Simulation summary

Formula; Space group; Case; Theory; Energy of the cheapest swap of Cs and Tl [eV]
CsTlTi4V6O24; R-3; elements: Cs and Tl; r²SCAN+U; 0.09